When an O atom (neighbours Zn at 1.98 Å (which has 4 O), In at 2.19 Å (5 O), In at 2.30 Å (4 O), In at 2.34 Å (6 O); 3.65 Å from the defect) at an O vacancy (charge 0; the missing O was bonded to 2 In and 2 Zn; nearest metals Zn at 1.5 Å, In at 1.9 Å, In at 2.0 Å, Zn at 2.9 Å and Zn at 3.5 Å) in a-InGaZnO (In:Ga:Zn = 5:1:3) (spectral broadening 1 eV, measured ZnO peak used as the energy calibration standard) is calculated with LAK with a full core hole on r²SCAN geometries (remark: not checked against measurements; a learned potential made the glass; the structure isn't a minimum in HSE06), the absolute height of the 1st of 3 peaks in the oxygen K-edge absorption spectrum is 0.88 Mb, the O K-edge absorption cross section at the 2nd of 3 peaks is 0.82 Mb and the maximum cross-section of the 3rd of 3 peaks in the O K-edge absorption spectrum is 0.42 Mb.
When the reaction HCOOH* → COOH* + H* on Ir(111) precovered with 2.9 CH2CHCH2 per nm² (1.03 nm² cell) is calculated with harmonic transition-state theory on RPBE//rev-vdW-DF2 (remark: the reactant is unbound in this method, so this means little), the log10 of the forward rate constant in s⁻¹ at 200 °C is 0.9, the log10 of the forward rate constant in s⁻¹ at 300 °C is 2.8 and the log10 of the forward rate constant in s⁻¹ at 400 °C is 4.1.
We ran binary-encounter-Bethe (BEB) theory on Hartree-Fock orbitals with an ωB97M-V threshold on gaseous AlCl2(OEt) (name: dichloro(ethoxo)aluminium) (remark: not checked against measurements) and found that its electron-impact ionisation rate coefficient for Maxwellian electrons at kT = 2 eV is 1.7e-16 m³/s and its electron-impact ionisation rate coefficient for Maxwellian electrons at kT = 3 eV is 1.9e-15 m³/s.
We ran HSE06//r²SCAN+rVV10 on a single Mn adatom on bare MgO(100) (remark: the same calculation in r2SCAN+rVV10 missed its lab check on barriers) and found that its adatom migration barrier for hopping in the most favourable direction is 0.590 eV.
We ran r²SCAN ΔSCF on r²SCAN+rVV10 geometries on an O atom (bonded to C and Ti, and to Hf of the surface; one of 2 alike) of intact adsorbed Ti(OiPr)4 on monoclinic HfO2(-111) hydroxylated to 2.3 bridged and 2.3 terminal OH groups/nm² (surface coverage 0.57 nm⁻²) (remark: not checked against measurements) and found that its ΔBE of O 1s with respect to O bonded to C and Ti in isolated gas-phase titanium tetraisopropoxide is -0.22 eV, its initial-state part of the O 1s shift (relative to O bonded to C and Ti in gaseous Ti(OiPr)4) is 0.80 eV and its final-state (screening) part of the O 1s shift (relative to O bonded to C and Ti in gaseous Ti(OiPr)4) is -1.02 eV.
We ran PBEsol ΔSCF on r²SCAN+rVV10 geometries on a surface N atom (bonded to 2 H and 2 Si; donating an H bond to Br; 0.8 Å below the adsorbate-free surface's top heavy atom) beside reacted HBr (split into Br (with no bond to the surface) and H (on N)) on F- and NH-terminated amorphous Si3N4 (4.3 and 4.3 per nm², respectively) (surface coverage 0.86 nm⁻²) (remark: its lab check passed, but had no case like this; one small patch, and a learned potential made the glass; the surface is metastable, as it has a lower form; other products may be lower) and found that its N 1s core ionization energy (relative to the vacuum level of the surface with no adsorbate, calibrated using one experimental peak) is 404.55 eV and its XPS chemical shift of N 1s from the substrate component is 1.62 eV.
When the hydrolysis of the Si-Si bond in Si(SiH3)F2-SiH3 (a cluster model of silicon) in aqueous solution (1 further explicit water, in pure water, direct path with no adduct) is calculated with LC-ωPBE-D3(BJ)/SMD//B3LYP-D4 (remark: this method missed its lab check), the Gibbs free energy barrier at 25 °C (largest rise from the reactants or any preceding minimum) is 123.3 kJ mol⁻¹ and the base-10 logarithm of the per-bond Eyring rate (s⁻¹) in neat water at 25 °C is -8.8.
When a Zn atom (bonded to 4 O at 1.92 to 2.07 Å) (the higher in coupling of 2 such) in amorphous Ga-Zn oxide (Ga:Zn = 1:5) (defect-free, quenched sample 5) is calculated with r2SCAN (remark: such values missed their lab check; a learned potential made the glass), the C_Q (e²qQ/h) of ⁶⁷Zn is 32.0 MHz and the electric field gradient asymmetry parameter is 0.16.
We ran LC-ωPBE-D3(BJ)/SMD//B3LYP-D4 on HF2⁻-induced splitting of WO2(OH)-OWO2OH (WO3 model cluster) at its W–O bond under aqueous conditions (3 extra explicit H2O, [etchant] = 1 M, incoming ligand coordinates to the metal first) (remark: this method missed its lab check; includes the metal's uptake of water; the metal may hold too few waters; forms with a further bridge, which can be much lower, were left out) and found that its G(reactant complex) − G(separated reactants) at 25 °C is -48.6 kJ mol⁻¹, its Gibbs energy change at 25 °C from the separated reactants to the first intermediate (bond uncleaved, metal bearing a new group other than water) is -77.8 kJ mol⁻¹, its Gibbs free energy of TS2 (W–F bond formation with H transfer) relative to the separated reactants at 25 °C is -50.7 kJ mol⁻¹, its relative Gibbs energy ΔG of INT2 (bond uncleaved, incoming non-water group bound to the metal, 25 °C, separated reactants as zero) is -103.2 kJ mol⁻¹ and its Gibbs free energy of TS3 (W-O bond cleavage) relative to the separated reactants at 25 °C is -49.7 kJ mol⁻¹.
When the aqueous reaction SiH2F(SiH3) + H2O → SiHF(OH)(SiH3) + H2 (undissociated molecules at 1 mol/L in pure water, no explicit solvent) is calculated with PBE0-D3(BJ)/SMD//B3LYP-D4 (remark: checked against only a few measurements), the change in Gibbs energy on reaction at 25 °C is -73.8 kJ mol⁻¹.
When the reaction Al(N(CH3)2)2(Cp)* → Al(N(CH3)2)(Cp)* + N(CH3)2* on Al-terminated D023-ZrAl3(110) is calculated with harmonic transition-state theory on rev-vdW-DF2 (remark: this method missed its lab check on barriers), the log10 of the forward rate constant in s⁻¹ at 200 °C is 8.7, the log10 of the forward rate constant in s⁻¹ at 300 °C is 9.5, the log10 of the forward rate constant in s⁻¹ at 400 °C is 10.1, the log10(k_rev/s⁻¹) at 300 °C, per site at unit coverages is 3.2 and the base-10 logarithm of the reactive sticking coefficient at 300 °C is 0.0.
We ran PBEsol ΔSCF on r²SCAN+rVV10 geometries on a surface O atom (bonded to 4 La; 1.0 Å below the adsorbate-free surface's top heavy atom) beside reacted Si2H6 (split into SiH3 (on O) and SiH3 (on La)) on bare (0001)-oriented slab of hexagonal La2O3 (surface coverage 0.83 nm⁻²) (remark: its lab check passed, but had no case like this; the substrate's O line converged slowly; other products may be lower; a little less sure, as it converged slowly) and found that its XPS chemical shift of O 1s from the substrate component is -0.18 eV.
We ran r2SCAN on an O–B defect pair (O_{As}–B_{Ga}) in zinc-blende AsGa (space group F-43m) (charge +1, Cs symmetry, local vibrational mode: the 4th highest of 4) (remark: the structure may be metastable in r2SCAN) and found that its fraction of the mode's kinetic energy localized on the defect's B atom is 0.53, its fraction of the mode's kinetic energy localized on the defect's O atom is 0.29, its fractional contribution to the mode kinetic energy from a Ga neighbour 1.98 Å away from the O of the defect is 0.05, its fractional contribution to the mode's kinetic energy from the larger contributor of 2 arsenic atoms 2.15 Å from the defect's boron is 0.05, its KE(As)/KE(mode) for As at 2.15 Å from defect B (lower ratio of 2 such atoms) is 0.05 and its angle between ⟨111⟩ and the displacement of the defect B atom is 14 degrees.
When the reaction Ga-O + NH3 → Ga-NH2 + H-O of one molecule with one Ga-O bond in glassy Ga2O3 (representative scissile bond of 1.84 Å, attacked Ga center 4-fold coordinated by O, departing O 3-fold by Ga, angled 114° and 114° from that bond) is calculated with transition-state theory on r²SCAN+rVV10 (remark: not checked against measurements; a learned potential made the glass; other bonds change too; includes the molecule's move from another atom, where it may react more easily; the attacked bond doesn't fully break; no tunnelling or back reaction), the log10 prefactor (s⁻¹, incl. ZPE term, 25 °C) is 15.3, the log10 prefactor (s⁻¹, incl. ZPE term, 400 °C) is 14.2 and the log10 prefactor (s⁻¹, incl. ZPE term, 900 °C) is 13.9.
When a Pb-for-Al substitution (Pb_{Al}) in ordered Sc0.125Al0.875N (space group Cm) (alloy with ordered site occupancy, 2a crystallographic site with 4 adjacent nitrogen atoms, 1.91 Å away on average, μi set to the energy per atom of each pure element) is calculated with HSE06 (remark: not checked against measurements), the formation energy with the Fermi level at midgap is 6.11 eV, the q minimizing the formation energy E_f(q) at EF = Eg/2 above the VBM is 1 e, the energy of formation for net charge +1 with the electron chemical potential at the VBM is 3.44 eV, the energy of formation for net charge 0 with the electron chemical potential at the VBM is 6.59 eV, the energy of formation for net charge -1 with the electron chemical potential at the VBM is 9.96 eV and the energy of formation for net charge -2 with the electron chemical potential at the VBM is 15.12 eV.
We ran r²SCAN+rVV10//rev-vdW-DF2 on the reaction (CH3)3CNH2* → CH3C(CH2)(CH3)NH2* + H* on Mo(110) precovered with 2.3 acac per nm² (1.75 nm² cell, acac: acetylacetonate) (remark: the same calculation in rev-vdW-DF2 missed its lab check on clean surfaces' barriers; the layer has a lower arrangement that the search missed; any barrier to entering the layer is left out) and found that its transition-state energy referenced to the vapor-phase reactant is -0.28 eV.
When Ge on Si's site next to a vacancy of O in α-quartz SiO2 (space group P3221) (net spin 1 μB at charge -1 and 0 μB at charge -2) is calculated with DD-r²SCAN (remark: the same atoms are lower as another defect), the trap level Et − Ev (−/2−) is 9.32 eV and the trap depth Ec − Et (−/2−) is 1.26 eV.
We ran PBEsol ΔSCF on r²SCAN+rVV10 geometries on a Cl atom (in Cl3Ti; bonded to Ti; Cl-Ti 2.17 Å) of the adsorbed product of the step TiCl4 → TiCl3* + Cl* on bare Ge(100), with buckled dimers (p(2×2)) (coverage 0.78 per nm²) (remark: not checked against measurements; the product may have lower forms; less sure, as electrons probably drifted into a level that the hole pulls down) and found that its Cl 2p3/2 binding energy minus that of Cl bonded to Ti in gaseous TiCl4 is -2.60 eV.
We ran CCSD(T)//ωB97X-D3(BJ) on the homogeneous gas reaction YCl3 + SiF2 → Y(SiClF2)Cl2 (bond insertion) (remark: the same calculation in ωB97M-V missed its lab check on activation energies; its basis overbinds saddles with such heavy atoms, so the barrier is probably too low) and found that its 298 K activation enthalpy for the singlet channel measured from the separated-reactant asymptote is -20.3 kJ mol⁻¹.
When the band of the bend of OH bonded to Ga (2 modes per cell) at the reacting site before the step O-H* + O-SiH2(NHtBu)* → (O)2SiH2* + tBuNH2 (earlier: SiH2(NHtBu)2 binds at O-H and loses NHtBu as tBuNH2) on amorphous InGaZnO4 with 6.9 OH per nm² (1.2 nm² cell) is calculated with r²SCAN+rVV10 (remark: such values missed their lab check in r2SCAN+rVV10; one small patch, and a learned potential made the glass), the lower end of the band's harmonic frequency range is 824 cm-1 and the highest harmonic frequency in the band is 829 cm-1.
We ran DD-r²SCAN on a Sn-for-Zn substitution (Sn_{Zn}) in TeZn (space group F-43m) (μ_tot(q = +1) = 1 μB, μ_tot(q = 0) = 0 μB) (remark: such values missed their lab check) and found that its vertical luminescence energy for conduction-band electron capture, initial defect charge +1 is 1.06 eV, its vertical absorption energy for exciting an electron from the defect at charge 0 to the conduction band is 1.60 eV, its classical (Franck-Condon) emission energy for radiative hole capture at charge 0 is 0.89 eV and its E_abs for hole photoemission to the valence band from q = +1 (vertical) is 1.43 eV.
When a B–B defect pair (B_{C}–B_{C}) in 3C-CSi (space group F-43m) (3C polytype, charge state -1, S = 1/2, approximately C_2v symmetry) is calculated with DD-PBE0 on HSE06 geometries, the total spin population on the B atoms is 0.46 electrons, the total spin population on the C atoms is 0.26 electrons and the total spin population on the Si atoms is 0.27 electrons.
We ran HSE06 on r²SCAN geometries on an O atom (bonded to 3 In and 1 Zn at 2.03 to 2.28 Å) in a-InGaZnO (In:Ga:Zn = 10:1:1) (pristine, quenched model 6) (remark: such values missed their lab check; a learned potential made the glass) and found that its electric quadrupole coupling constant C_Q of the O-17 nucleus is -2.94 MHz.
We ran RPBE on Mn-for-Co substitution at the B20 CoSi(001)//O-terminated α-quartz SiO2(0001) coincidence interface (one impurity atom per 1.54 nm², near-coincidence match of 8:7 surface cells, in-plane rotation 0°, misfit accommodated by straining SiO2 2.9% and 1.8%) (remark: the same calculation in r2SCAN missed its lab check; an idealized interface, with no sites tried inside the SiO2; the partner has distorted; the host has moments that may be an artifact; the interface was relaxed in a higher electronic state; the conductor would break within itself first; the fracture surfaces are metastable; the bare oxygen-rich face may have a lower form) and found that its Rice-Wang change in work of separation per solute atom, solute on the CoSi fracture surface (negative if embrittling) is 0.10 eV.
We ran r2SCAN on a Zn atom (bonded to 4 O; 3.76 Å from the defect) at an O vacancy (charge 0; the missing O was bonded to 1 In and 3 Zn; nearest metals In at 2.1 Å, Zn at 2.2 Å, Zn at 2.5 Å, Zn at 2.7 Å and Zn at 3.1 Å) in indium zinc oxide (amorphous, 1 In per 5 Zn) (remark: such values missed their lab check; a learned potential made the glass; it may ionize in a larger cell) and found that its C_Q (e²qQ/h) of ⁶⁷Zn is -18.1 MHz and its electric field gradient asymmetry parameter is 0.73.
When the reaction Sc(HCOO)* + F* + HCOOH(g) → Sc(HCOO)2* + HF(g) at a top Sc atom (originally bonded to 6 F) on six-coordinated surface site of ScF3(100) (1.62 nm^2 surface supercell) is calculated with HSE06-D3(BJ)//r²SCAN+rVV10 (remark: not checked against measurements), the ligand uptake energy (negative = exothermic) is -0.07 eV.
We ran rev-vdW-DF2 on the reaction Ti(N(CH3)2)4* + H* → Ti(N(CH3)2)3* + HN(CH3)2* on Si-terminated C54-TiSi2(111) precovered with 13.2 H per nm² (cell cross-section 1.82 nm^2) (remark: the layer has a lower arrangement that the search missed; the surface itself rearranges; the layer rearranges into a lower form than its reference; the search may have missed a lower arrangement of the layer; may include a further rebuilding of the surface) and found that its breaking Ti-N bond distance at the TS is 3.82 angstrom, its nitrogen-hydrogen distance in the activated complex (bond being formed) is 1.49 angstrom, its abs(ν_imag) at the TS, rigid slab is 1123 cm-1, its transition-state net Bader charge of the adsorbate is 0.06 e and its zero-point vibrational energy correction to the forward reaction barrier is -0.07 eV.
When the reaction Al(NH2)2* + F* + NH3(g) → Al(NH2)3* + HF(g) at a top Al atom (originally bonded to 3 O and 3 F) on α-Al2O3(0001) slab with a fluorinated surface holding 15.3 F per nm² (1.37 nm^2 surface supercell) is calculated with ωB97M-V//r²SCAN+rVV10 (remark: not checked against measurements; a state may be metastable), the ligand uptake energy (negative = exothermic) is 0.97 eV.
When an O atom (bonded to 3 Hf at 2.05 to 2.12 Å; 0.3 Å from the defect's centre; 3.1 Å into the monoclinic HfO2 from the interface) at an O vacancy (charge +2; 3.4 Å into the monoclinic HfO2 from the interface) in a stack of layer of (001)-oriented m-HfO2 with an amorphous SiO2 underlayer is calculated with r²SCAN ΔSCF on HSE06 geometries (remark: atoms' shifts narrowly missed their lab check; one small model of the interface; atoms move off their sites; the defect has rebonded away from its first site), the ΔBE of O 1s (reference: mean line inside monoclinic HfO2, defect absent) is 0.62 eV.
When an O atom (bonded to 1 Si at 1.61 Å and 1 Ti at 1.89 Å with an angle of 116°; 4.2 Å from the defect's centre; 1.9 Å into the amorphous SiO2 from the electrode's outer plane) at La on Si's site (2.9 Å into the amorphous SiO2 from the electrode's outer plane) in a stack of TiN(001)/amorphous SiO2/TiN(001) with an excess of 1.7 O atoms nm⁻² is calculated with r2SCAN (remark: one small model of the interface; atoms move off their sites), the ground-state Bader charge of O is -1.46 e and the core-hole-induced increase in on-site electron occupation for bands within about 1 eV of EF is -0.02.
When the etch step (*Si)2(*SiF)SiF + F(g) → (*Si)2SiF2 + *SiF• (F• breaking the Si-Si dimer bond; biaxially strained by +2%) on (2×1)-reconstructed Si(100) carrying one F on every dimer atom (1.23 nm^2 surface supercell) is calculated with HSE06-D3(BJ)//r²SCAN+rVV10 with a CCSD(T) cluster correction (remark: not checked against measurements), the reaction energy ΔEr from the isolated reactants to the product is -3.97 eV.
We ran r2SCAN on an O atom (bonded to 2 In and 2 Ga; 2.79 Å from the defect) at interstitial H (charge +1; as a hydroxyl; nearest metals Ga at 2.5 Å, Zn at 2.6 Å, Zn at 2.8 Å, In at 2.9 Å and In at 2.9 Å) in amorphous In-Ga-Zn oxide (In:Ga:Zn = 2:3:1) (remark: not checked against measurements; a learned potential made the glass; without the cell's charged background, about 0.2 eV higher per unit of positive charge; with the core hole its sign may differ) and found that its initial-state O 1s core-level binding energy shift relative to the O average in the defect-free film is 0.29 eV and its O 1s binding energy shift in the initial-state approximation, relative to the same atom without the defect is 0.05 eV.